Calculated properties

Rh2O3(II)-type aluminum(III) oxide, point defect Si_Al; r2SCAN with HSE06 band edges; no. of unpaired e⁻ (charge +1) 0.00; no. of unpaired e⁻ (charge 0) 1; no. of unpaired e⁻ (charge -1) 0.00
tetragonal La₂Cu₂In (space group P4/mbm, no. 127), (100) surface plane, half a layer of In termination above Cu; DFT (r2SCAN); WF 3.7 eV
zinc telluride (ZnTe), Hᵢ-v_Zn pair; hybrid DFT (HSE06) (remark: v_Zn–H_i(-3) is lower with its parts further apart); metastable (−2/−3) defect level above the top of the valence band 0.85 eV; metastable (−2/−3) defect level below the bottom of the conduction band 1.38 eV
triclinic C₂₆H₂₈CdN₄O₈ (space group P-1, no. 2), (10-1) surface plane, H (out of HO) termination above H (out of CH₃), C, CH, C (out of CH), H (out of CH), C, CH₂ (out of CH₃), O, H, CH, O (out of HO) and CH₄N, from the bulk band edges; hybrid DFT (HSE06); EA 2.2 eV